Simulation summary

The etch step (*O)Si(CH3)3 + HF(g) + NH3(g) → *OH + NH3(g) + SiF(CH3)3(g) (HF breaking the last Si-O back bond, with NH3 as the proton's relay) on α-cristobalite SiO2(101) with 2.4 OSiMe3 and 2.4 OH per nm² (1.63 nm² cell) was studied in r2SCAN+rVV10 (remark: a proton is already shared or passed in the adsorbed state), where its ZPE correction to the co-adsorption energy of the two molecules in the pre-reaction state equals 0.17 eV. The etch step *Hf + *OH + HF(g) + NH3(g) → *Hf-F + H2O(g) + NH3(g) (HF turning OH into H2O, with NH3 as the proton's relay) on monoclinic HfO₂(001) with 7.6 bridging OH nm⁻² (1.06 nm² cell) was studied in r2SCAN+rVV10, where its ZPE correction to the co-adsorption energy of the two molecules in the pre-reaction state equals 0.16 eV and its zero-point energy correction to the reaction energy, from separated reactants to separated products equals 0.00 eV.